r2SCAN gives Ir9NiV2 (P4/mmm, no. 123) a density of states at the Fermi energy of 0.86 per eV per atom.
r2SCAN predicts that Zn4Au3La (P4/mmm, no. 123) has a density of states at the Fermi energy of 0.45 per eV per atom.
r2SCAN predicts that Ag2CuPd6 (C2/m, no. 12) has a density of states at the Fermi energy of 0.96 per eV per atom.
r2SCAN gives Ru8La3B6 (Fmmm, no. 69) a density of states at the Fermi energy of 0.70 per eV per atom.
r2SCAN gives Y3RuPt2InSn2 (Amm2) a density of states at the Fermi energy of 0.70 per eV per atom.
r2SCAN gives HfZnAl (Imma) a density of states at the Fermi energy of 0.51 per eV per atom.
r2SCAN predicts that Ga5IrSc (P4/mmm, no. 123) has a density of states at the Fermi energy of 0.29 per eV per atom.
r²SCAN+rVV10 gives Y5TeSe4 (C2/m) a density of states at the Fermi energy of 0.48 per eV per atom.
r2SCAN gives PbFCl-type europium(III) oxychloride a density of states at the Fermi energy of 0.24 per eV per atom.
r2SCAN predicts that Rh2TbB2C (I4/mmm, no. 139) has a density of states at the Fermi energy of 0.33 per eV per atom.
r2SCAN predicts that NiTi5Sb2 (I4/mcm, no. 140) has a density of states at the Fermi energy of 0.90 per eV per atom.
r2SCAN predicts that In5CoTm (P4/mmm, no. 123) has a density of states at the Fermi energy of 0.34 per eV per atom.
r2SCAN predicts that Co2La3Si2N3 (I4/mmm, no. 139) has a density of states at the Fermi energy of 0.35 per eV per atom.
r2SCAN gives Zn3SiAs4 (Pmn21, no. 31) a density of states at the Fermi energy of 0.46 per eV per atom.
r2SCAN predicts that In2AuBaSi (I4mm, no. 107) has a density of states at the Fermi energy of 0.31 per eV per atom.
r2SCAN gives AuLiSb (F-43m, no. 216) a density of states at the Fermi energy of 0.40 per eV per atom.
r²SCAN+rVV10 predicts that La5BaTe8 (I-4, no. 82) has a density of states at the Fermi energy of 0.63 per eV per atom.
r2SCAN gives AuPd15Mn4 (P4/mmm, no. 123) a density of states at the Fermi energy of 0.85 per eV per atom.
r2SCAN predicts that τ-Ni23B6 has a density of states at the Fermi energy of 0.74 per eV per atom.
r2SCAN predicts that Mg2AgAu (P4/mmm) has a density of states at the Fermi energy of 0.27 per eV per atom.
r2SCAN predicts that Ga2Au3Cu3 (R32, no. 155) has a density of states at the Fermi energy of 0.25 per eV per atom.
r2SCAN gives SnAl3Pt4Y2 (P-4m2, no. 115) a density of states at the Fermi energy of 0.43 per eV per atom.
r²SCAN+rVV10 gives Bi6IrRu (C2/m, no. 12) a density of states at the Fermi energy of 0.89 per eV per atom.
r2SCAN predicts that Zn3Pt2La (P6/mmm, no. 191) has a density of states at the Fermi energy of 0.42 per eV per atom.